Simulation summary

Within LAK on r2SCAN geometries, an O atom (bonded to 3 Ga; 2.60 Å from the defect) at an O vacancy holding two H (charge +2; as one H on metal and a hydroxyl; the missing O was bonded to 2 In and 1 Ga; nearest metals Ga at 1.9 Å, In at 2.3 Å, In at 2.4 Å, In at 3.4 Å and Ga at 3.5 Å) in non-crystalline In-Ga oxide of metal composition In:Ga = 1:2 (remark: such values missed their lab check; a learned potential made the glass; includes a lasting rearrangement of the glass) is found to have a ¹⁷O quadrupolar coupling constant C_Q of 4.46 MHz. The reaction O-AlMeCl* + H2O → O-AlCl(OH)* + CH4 (co-reactant's ligand exchange; following O-H* + AlMe2Cl → O-AlMeCl* + CH4; the grafted Al is bonded to two O and one OH of the surface) on hydroxylated monoclinic HfO2(001), with 7.6 bridging OH per nm² (1.06 nm² cell) was studied in RPBE//r2SCAN+rVV10 (remark: r2SCAN+rVV10 missed its lab check on barriers; the barrier may be largely the molecule's release from another site), where its E_act (adsorbed reactants → TS) equals 1.03 eV, its transition-state energy relative to the separated reactants equals 0.69 eV and its reverse barrier from the adsorbed products equals 2.00 eV. The reaction Al-O + HBr → Al-Br + H-O of one molecule with one Al-O bond in amorphous Al2SiO5 (at one 1.91 Å bond picked as typical, with the attacked Al bonded to 6 O, and the leaving O to 3 Al at angles of 95° and 164° to the bond) was studied in r2SCAN on r2SCAN+rVV10 geometries (remark: the same calculation in r2SCAN+rVV10 missed its lab check on reaction energies; a learned potential made the glass; other bonds change too; the search is unsure in glasses with a metal; the molecule falls apart with no barrier), where its energy of reaction from the separated gas molecule and glass, negative when energetically favored equals 2.03 eV. Within RPBE ΔSCF on r2SCAN+rVV10 geometries, a Si atom (in SiH3; bonded to 3 H, and to 2 Ti of the surface) of the adsorbed product of the step Si2H6 → SiH3* + SiH3* on bare TiN(100) (coverage 0.86 per nm²) (remark: not checked against measurements; the product may have lower forms) is found to have a work-function-corrected Si 2p3/2 BE shift (adsorbate-free surface Φ added) relative to Si bonded to 3 H and Si in gas-phase Si2H6 of -4.00 eV. W(CH3)(CH) adsorbed on the W(110) surface was studied in RPBE//rev-vdW-DF2 (remark: the same calculation in rev-vdW-DF2 missed its lab check), where its ΔEf (vs. W(s), CH4(g), H2(g)) equals 1.90 eV. Ce-doped polar orthorhombic ZrO2 (Pca2₁) with Ce on 12.5% of cation sites ((001) film at -2% biaxial strain, one quasi-random Zr28Ce4O64 cell, uniform polarization reversal with oxygen crossing the cation planes, through Pbcm) was studied in r2SCAN+rVV10, where its transition-state cell volume normalised by the number of cation sites equals 33.59 Å³ and its theoretical band gap (at the transition state) equals 2.32 eV. Within PBEsol ΔSCF on r2SCAN+rVV10 geometries, an N atom (in BClH3N2; bonded to H, B and N) of the adsorbed product of the step N-BCl2* + N2H4 → N-BCl(NHNH2)* + HCl (earlier: BCl3 binds at N-H and loses Cl as HCl) on β-Si3N4 (0001) facet functionalized with NH2 at 6.0/nm² and NH at 6.0/nm² (coverage 0.67 per nm²) (remark: its lab check passed, but had no case like this; the product may have lower forms) is found to have a N 1s core-level binding energy (CLBE, from the surface's pre-adsorption vacuum level, aligned to one measured peak) of 403.48 eV and a N 1s chemical shift referenced to the substrate's own N 1s line of 2.93 eV. The ligand transfer F* + SiFCl3 → Cl* + SiF2Cl2, which hands Cl to a top Zr atom (originally bonded to 6 F) on β-ZrF4 (100) surface (1.54 nm² cell) was studied in r2SCAN+rVV10 (remark: the product has a lower form), where its ZPE(separated products) − ZPE(separated reactants) equals 0.02 eV. Within PBEsol ΔSCF on HSE06 geometries, an N atom (bonded to 1 Ge at 1.78 Å and 3 Ga at 2.04 to 2.06 Å; bonded to the added Ge; 1.3 Å into the GaN from the interface at the Ga face (0001) of GaN) at a Ga dangling bond (backed by three N) with Ge in place of the Ga (charge +2; 1.2 Å into the GaN from the interface at the Ga face (0001) of GaN) in a stack of GaN/SiO2 heterostructure formed on the polar surfaces of GaN (remark: atoms' shifts narrowly missed their lab check; one small model of the interface; a final state kept from drawing electrons into an empty level) is found to have a N 1s binding energy minus its average over interior sites of the GaN without the defect of 1.48 eV, an initial-state contribution to the N 1s core-level shift relative to the mean line position inside defect-free GaN of 1.55 eV and a N 1s core-level shift due to final-state screening, measured from the interior average of the GaN with the defect absent of -0.07 eV. Within HSE06+D3(BJ), interstitial oxygen close to the interface of a-HfO2 on 1L WS2 (0.3 Å into the monolayer WS2 from interface 1, bonded to 3 Hf at charge +1, bonded to 3 Hf at charge -2) (remark: one site in one model; its depth differs with its charge) is found to have a net spin magnetic moment in charge state -2 of 0.00 μB, a distance from the O atom to its nearest bonded neighbor, Hf, in the -2 charge state of 2.063 Å and an intrinsic atomic orbital charge, O atom, q = -2 of -0.77 e. Within HSE06 ΔSCF on r2SCAN geometries, a Hf–vacancy defect pair (HfLa–VLa) in hexagonal lanthanum(III) oxide (charge 0, on the O site with 4 La at 2.37 to 2.45 Å, atom: Hf with 6 O at 2.04 to 2.23 Å, part of the defect) (remark: such values missed their lab check, which had only other elements; the frozen core may make Hf's shifts 10 to 20% too large) is found to have a Hf 4f core-level binding energy shift relative to substitutional Hf on the La site in charge state +1 of -0.15 eV. Within DFT-r2SCAN, O-vacancy defect near the interface of an amorphous La2O3 film on amorphous HfO2 (1.2 Å into the amorphous La2O3 from interface 1, at a site bonded to 1 Hf + 3 La) (remark: one site in one model; includes a wider rearrangement of the stack; not converged with the cell's size; a lower structure may be missing; the same calculation in HSE06 missed its lab check) is found to have a Fermi level above the amorphous La2O3 VBM at which charge states +2 and +1 have equal formation energy of 2.66 eV. Within r2SCAN ΔSCF on HSE06 geometries, a Si atom (bonded to 4 O at 1.66 to 1.79 Å and 1 N at 1.71 Å; bonded to the added O; 0.2 Å into the amorphous SiO2 from the interface) at interstitial O (charge -2; 0.8 Å into the amorphous SiO2 from the interface) in a stack of SiO2 on Si3N4 (remark: atoms' shifts narrowly missed their lab check; one small model of the interface; atoms move off their sites; the frozen core made Si's shifts 12% too large in test molecules) is found to have a Si 2p chemical shift relative to the same atom in the absence of the defect of -2.03 eV. Within harmonic transition-state theory on r2SCAN+rVV10//rev-vdW-DF2, Si3H8* → SiH3SiH2SiH2* + H* on NbSi2(10-12), Si-terminated, 7.8 CH3O nm⁻² precoverage (1.53 nm² cell) (remark: the same calculation in rev-vdW-DF2 missed its lab check on clean surfaces' barriers; the surface itself rearranges; the layer rearranges into a higher form than its reference, and a lower one may exist; the barrier may be too high, as the path starts above the reactants' lowest state) is found to have a log10 kb (s⁻¹ per site, unit coverages) at 300 °C of -1.6. Within optB88-vdW//rev-vdW-DF2, O2* → 2 O* on MeCp-precovered Rh(211) (1.7 MeCp nm⁻²) (1.78 nm² cell) (remark: the same calculation in rev-vdW-DF2 missed its lab check on clean surfaces' barriers; the layer has a lower arrangement that the search missed; counts from the reactant's rearranged layer; the top may be too high, as its layer is in a higher form than the reactant's) is found to have a transition-state energy relative to the separately adsorbed products of 2.48 eV. RuO4 adsorbed on Ru(0001) precovered with 5.9 CO per nm² (1.02 nm² cell) was studied in RPBE//rev-vdW-DF2 (remark: the same calculation in rev-vdW-DF2 missed its lab check on clean surfaces; an adsorbed state may be short-lived; it may split as it lands), where its ΔE_ads (negative for stable adsorption) equals -1.34 eV.